DFT results

We ran HSE06 with r²SCAN's spin-orbit shift on the GaSe/HfS₂ vdW heterojunction and found that its calculated band gap of HfS₂ is 2.01 eV and its calculated band gap of GaSe is 2.98 eV. When the Nb(110)–HfO₂(1̄11) (baddeleyite type) interface is calculated with r²SCAN+rVV10 (remark: this method failed a lab check: a work of adhesion's change between two substrates), the work of separation W_sep is 1.92 J/m2, the min(W_sep, 2γ_metal) is 1.92 J/m2 and the contact angle is 103 deg. When the wurtzite-stannite Cu₂MgSiSe₄(010)/tetragonal CuGaSe₂(101) interface is calculated with r²SCAN+rVV10 with HSE06 band edges, the barrier height for holes going from Cu₂MgSiSe₄ to CuGaSe₂ is -0.308 eV and the barrier height for electrons going from CuGaSe₂ to Cu₂MgSiSe₄ is 0.445 eV. When rhombohedral SbI₃(0001) covered by monoclinic SrSiO₃(101̄) is calculated with r²SCAN+rVV10, the work of separation W_sep is 0.353 J/m2, the shortest interatomic distance across the interface is 2.01 Å and the dipole-induced potential shift at the interface is -0.561 eV. When the rhombohedral BaSiF₆(112̄0)/hexagonal WSe₂(0001) interface is calculated with r²SCAN+rVV10 with HSE06 band edges, the barrier height for holes going from BaSiF₆ to WSe₂ is -5.27 eV and the barrier height for electrons going from WSe₂ to BaSiF₆ is 3.63 eV. We ran r²SCAN+rVV10 with HSE06 band edges on the pyrochlore Gd₂Sn₂O₇(110)/perovskite GdGaO₃(100) interface (remark: 4f levels left out) and found that its barrier height for holes going from Gd₂Sn₂O₇ to GdGaO₃ is 0.140 eV and its barrier height for electrons going from GdGaO₃ to Gd₂Sn₂O₇ is -1.13 eV. When tetragonal NbPd₃(001) covered by hexagonal Hf₃Al₃C₅(0001) is calculated with r²SCAN+rVV10, the work of separation W_sep is 3.93 J/m2, the shortest interatomic distance across the interface is 2.41 Å and the Φ(Hf₃Al₃C₅) − Φ(NbPd₃) is -1.11 eV. When orthorhombic Sb₂S₃(100) covered by δ-NbN(100) is calculated with r²SCAN+rVV10 (remark: this method failed a lab check: work of separation), the work of separation W_sep is 1.01 J/m2.